{"formula": "C10H7F2N3O", "sg": "P-1", "case": "at 0.5 GPa", "xc": "r2SCAN+rVV10", "remark": "doubtful", "electron effective mass m* [mₑ]": 9.05}
{"formula": "rhombohedral CdZn₇Te₈", "sg": "R3m, No. 160", "xc": "r²SCAN", "electron effective mass m* [mₑ]": 0.11}
{"formula": "β-Si₃N₄", "case": "under uniaxial strain of -0.8% in the [0001] direction", "xc": "r2SCAN+rVV10", "electron effective mass m* [mₑ]": 0.49, "measured": "Si3N4 (amorphous): electron mass 0.5 m_e (film, approximate value)"}
{"formula": "trigonal Zn₂NiO₃", "sg": "P3̄m1, No. 164", "xc": "r²SCAN", "electron effective mass m* [mₑ]": 0.25}
{"formula": "Mg2LaTaO6", "sg": "R3", "xc": "HSE", "remark": "doubtful", "electron effective mass m* [mₑ]": 2.02}
{"formula": "orthorhombic C₂N₂Te", "sg": "Cmce, No. 64", "case": "pressure: 3 GPa", "xc": "r2SCAN+D3(BJ)", "electron effective mass m* [mₑ]": 0.80}
{"formula": "tetragonal Hf₂FePtSb₂", "sg": "I4̄2d, No. 122", "case": "-2.4% (001) biaxial strain", "xc": "HSE", "remark": "doubtful: the k-points may have missed a band edge, or a crossing of bands", "electron effective mass m* [mₑ]": 1.21}
{"formula": "tetragonal KLaSn₂O₆", "sg": "P4/mmm, No. 123", "case": "under uniaxial strain of +2.4% in the [100] direction", "xc": "SCAN", "electron effective mass m* [mₑ]": 0.23}
{"formula": "KZnCoH6", "sg": "P312", "case": "at 10 GPa", "xc": "TASK", "electron effective mass m* [mₑ]": 1.19}
{"formula": "orthorhombic Nb₂MoO₈", "sg": "Cmm2, No. 35", "case": "in the V₂MoO₈ lattice", "xc": "r²SCAN", "electron effective mass m* [mₑ]": 0.91}
{"formula": "cubic NaCaP", "sg": "F4̄3m, No. 216", "xc": "HSE", "electron effective mass m* [mₑ]": 0.59}
{"formula": "rhombohedral RbYCl₂Br₂", "sg": "R3m, No. 160", "xc": "GGA-PBEsol", "remark": "doubtful", "electron effective mass m* [mₑ]": 2.23}